Calculated properties

With r²SCAN+rVV10, we obtain for Hf(NEtMe)4 adsorbed on dried amorphous SiO2, with strained, exposed Si and 1.4 free OH per nm² (associative (non-dissociative) adsorption at 0.69 nm⁻²) (remark: one small patch, and a learned potential made the glass; the surface is metastable, as it has a lower form; at best metastable, as a reacted form is lower in r2SCAN+rVV10) a surface deformation energy of 1.91 eV, an adsorbate deformation energy of 1.95 eV, an adsorbate-slab interaction energy, excluding deformation energies of -5.80 eV and a nonlocal vdW term of the adsorption energy of -0.94 eV.
Calculations on 1,2,4-triazole adsorbed on Si(100)-(2×1), with one Cl on each dimer atom (coverage 0.85 per nm², intact) with r²SCAN+rVV10 yield a surface deformation energy of 0.00 eV, an adsorbate deformation energy of 0.00 eV, an adsorbate-slab interaction energy, excluding deformation energies of -0.28 eV and a nonlocal vdW term of the adsorption energy of -0.17 eV.
With r²SCAN+rVV10, we obtain for AlMe3 adsorbed on fluorinated α-Al2O3(0001), with 15.3 bridging F per nm² (coverage 0.73 per nm², intact) a surface deformation energy of 0.02 eV, an adsorbate deformation energy of 0.02 eV, an adsorbate-slab interaction energy, excluding deformation energies of -0.44 eV and a nonlocal vdW term of the adsorption energy of -0.28 eV.
With r²SCAN+rVV10, we obtain for EtCOOH adsorbed on hydroxylated anatase TiO2(001), with 4.7 terminal OH per nm² (associative (non-dissociative) adsorption at 0.78 nm⁻²) (remark: the real surface's reconstruction is left out) a surface deformation energy of 1.37 eV, an adsorbate deformation energy of 0.64 eV, an adsorbate-slab interaction energy, excluding deformation energies of -2.95 eV and a nonlocal vdW term of the adsorption energy of -0.36 eV.
Calculations on (benzene)(1,3-cyclohexadiene)ruthenium adsorbed on β-Si3N4(0001) with 6.0 F and 6.0 NH per nm² (associative (non-dissociative) adsorption at 0.67 nm⁻²) with r²SCAN+rVV10 yield a surface deformation energy of 0.02 eV, an adsorbate deformation energy of 0.01 eV, an adsorbate-slab interaction energy, excluding deformation energies of -0.72 eV and a nonlocal vdW term of the adsorption energy of -0.51 eV.
With r²SCAN+rVV10, we obtain for GaMe3 adsorbed on hydroxylated monoclinic HfO2(001), with 7.6 bridging OH per nm² (associative (non-dissociative) adsorption at 0.95 nm⁻²) a surface deformation energy of 0.22 eV, an adsorbate deformation energy of 0.35 eV, an adsorbate-slab interaction energy, excluding deformation energies of -1.75 eV and a nonlocal vdW term of the adsorption energy of -0.44 eV.
Calculations on HCl on the clean SrO-terminated tetragonal SrTiO₃(001) surface (associative (non-dissociative) adsorption at 0.83 nm⁻²) with r²SCAN+rVV10 (remark: the real surface's reconstruction is left out; at best metastable, as a reacted form is lower in r2SCAN+rVV10) yield a surface deformation energy of 0.01 eV, an adsorbate deformation energy of 0.00 eV, an adsorbate-slab interaction energy, excluding deformation energies of -0.32 eV, a nonlocal vdW term of the adsorption energy of -0.11 eV, a change in zero-point energy upon adsorption of 0.05 eV and a highest harmonic vibrational frequency of the adsorbate of 2834 1/cm.
With r²SCAN+rVV10, we obtain for Si(nPr)Cl3 adsorbed on bare TiN(100) (associative (non-dissociative) adsorption at 0.86 nm⁻²) (remark: at best metastable, as a reacted form is lower in r2SCAN+rVV10; a bond of the surface opens) a surface deformation energy of 1.38 eV, an adsorbate deformation energy of 3.89 eV, an adsorbate-slab interaction energy, excluding deformation energies of -7.17 eV and a nonlocal vdW term of the adsorption energy of -0.72 eV.